At the GGA-PBEsol level, lithium selenate (Cmcm) shows an electron effective mass of 0.72 mₑ.
At the GGA-PBE level, spinel magnesium indate shows an electron effective mass of 0.25 mₑ.
At the LDA+U level, CrMoO6 (Pm) (remark: doubtful: it relaxed to a cell whose proportions differ from the given one's by over 8%) shows an electron effective mass of 1.40 mₑ.
At the rVV10 level, a sheet of ThTe3 (P21/m) (1 layer) (remark: doubtful) shows an electron effective mass of 0.28 mₑ.
At the r2SCAN meta-GGA level, GaAlSb2 (Pmc21) shows an electron effective mass of 0.15 mₑ.
According to GGA-PBEsol, Al2As3GaIn3P3 (Cm) has an electron effective mass of 0.07 mₑ.
At the DFT-LDA level, ordered Hf0.5Zr0.5Se2 (C2/m) (remark: doubtful: the gap is so narrow that the bands may be inverted) shows an electron effective mass of 0.39 mₑ.
At the r2SCAN meta-GGA level, ordered Mg0.5Zn0.5GeO3 (R3) shows an electron effective mass of 0.30 mₑ.